Sn$_{2}$BeBaS$_{6}$ [P1, no. 1] by r2SCAN => magnetic moment per atom 0.0 Bohr magnetons per atom
PtBe2 [P4/nmm] by r2SCAN => magnetic moment per atom 0.0 Bohr magnetons per atom
PrCsTe$_{2}$ [P6$_{3}$/mmc, no. 194] by PBE => crystallographic density D$_{x}$ 5.12 g/cm³, energy relative to competing phases -79 meV atom⁻¹
ordered RbI$_{1.5}$Br$_{1.5}$ [Pmn2$_{1}$, no. 31] by G₀W₀@r2SCAN (with r2SCAN's spin-orbit coupling added) => calculated min. direct gap (G0W0, incl. SOC) 3.68 eV, calculated energy difference between the lowest direct and fundamental quasiparticle gaps (G₀W₀ including spin–orbit coupling) 0.00 eV